* B2 IrAl (Pm-3m): the bands' velocities (r²SCAN, with PBEsol's spin-orbit correction) bare plasma frequency from the r2SCAN functional, after any correction for spin-orbit effects 3.97 eV